Q: What does transition-state theory on rev-vdW-DF2//r2SCAN+rVV10 give for the reaction MoO2Cl2 → MoO2Cl* + Cl* at a full inhibitor layer of butanoic acid (bound by nPrCOOH → C4H7O2* + ½ H2; 5.6 per nm²) on bare TiN(100) (1.78 nm² cell, gas at 10 Pa) (remark: not checked against measurements; from a constrained structure, not a true saddle; its electronic state is in doubt; with estimated vibrations)?
A: The log10 of the reactive sticking coefficient at 400 °C is -27.6.

Q: What does transition-state theory on r2SCAN+rVV10 give for the reaction [C4H9S]* + MoO2Cl2 → Cl* + [C4H9S]MoO2Cl at a full inhibitor layer of butanethiol (bound by BuSH + OH* → C4H9S* + H2O; 3.8 per nm²) on hydroxylated monoclinic HfO2(-111) slab with a terminal OH density of 2.3 nm⁻² and a bridging OH density of 2.3 nm⁻² (1.31 nm² supercell, gas pressure 10 Pa) (remark: not checked against measurements; a higher saddle may lie on the way; no saddle was found; the products lie above the transition state; with estimated vibrations)?
A: The log10 of the reactive sticking coefficient at 400 °C is -1.3.

Task: estimate the transition-state theory on HSE06-D3(BJ)//r2SCAN+rVV10 result for the reaction O-H* + Ru(acac)3 → O-Ru(acac)2* + Hacac (Ru(acac)3 = tris(acetylacetonato)ruthenium) at a full inhibitor layer of (dimethylamino)trimethylsilane (bound by SiMe3(NMe2) + H* → SiC3H9* + C2H7N; 0.7 per nm²) on methylated a-SiO2 representing SiOCH, with surface densities of 2.8 nm⁻² for Si-CH3 and 1.4 nm⁻² for OH (1.45 nm² supercell, gas pressure 10 Pa) (remark: not checked against measurements; an unconfirmed saddle; one patch of a glass that a learned potential made; the slab may have a lower form; with estimated vibrations).
Answer: log10 of the reactive sticking coefficient at 250 °C -14.9

Task: estimate the transition-state theory on r2SCAN+rVV10 result for the reaction MoO2Cl2 → MoO2Cl* + Cl* at a full inhibitor layer of aniline (bound by aniline → C6H6N* + ½ H2; 3.7 per nm²), less one molecule per cell, on bare Cu(110) (1.08 nm² cell, gas at 10 Pa) (remark: not checked against measurements; an upper limit; with estimated vibrations).
Answer: log10 of the reactive sticking coefficient at 400 °C 0.0

Q: What does transition-state theory on HSE06-D3(BJ)//r2SCAN+rVV10 give for the reaction [C6H6N]* + WOCl4 → Cl* + [C6H6N]WOCl3 at a full inhibitor layer of aniline (bound by aniline + OH* → C6H6N* + H2O; 4.5 per nm²), less one molecule per cell, on a-Al2O3 (7.2 OH/nm²) (1.11 nm² supercell, gas pressure 10 Pa) (remark: not checked against measurements; from a constrained structure, not a true saddle; one patch of a glass that a learned potential made; the slab has a lower form; with estimated vibrations)?
A: The log10 of the reactive sticking coefficient at 400 °C is -5.9.

Q: What does transition-state theory on rev-vdW-DF2//r2SCAN+rVV10 give for the reaction [C5H7O2]* + Mo(C6H6)2 → [C5H7O2]Mo(C6H6)* + C6H6 at a full inhibitor layer of acetylacetone (enol) (bound by Hacac → C5H7O2* + ½ H2; 2.7 per nm²) on W (110), bare (1.48 nm² supercell, gas pressure 10 Pa) (remark: not checked against measurements; a structure isn't fully relaxed; from a constrained structure, not a true saddle; with estimated vibrations)?
A: The log10 of the reactive sticking coefficient at 250 °C is -19.0.

Q: What does transition-state theory on rev-vdW-DF2//r2SCAN+rVV10 give for the reaction MoOCl4 → MoOCl3* + Cl* on Ru (0001), bare (1.01 nm² supercell, gas pressure 10 Pa) (remark: this method missed its lab check on sticking probabilities; a lower, reacted state exists; an upper limit; no saddle was found)?
A: The log10 of the reactive sticking coefficient at 250 °C is 0.0.

Task: estimate the transition-state theory on rev-vdW-DF2//r2SCAN+rVV10 result for the reaction MoF6 → MoF4* + F* + F* at a full inhibitor layer of bis(dimethylamino)dimethylsilane (bound by SiMe2(NMe2)2 → SiC6H17N2* + ½ H2; 2.0 per nm²), less one molecule per cell, on Mo (110), bare (1.54 nm² supercell, gas pressure 10 Pa) (remark: not checked against measurements; an upper limit; with estimated vibrations).
Answer: log10 of the reactive sticking coefficient at 400 °C 0.0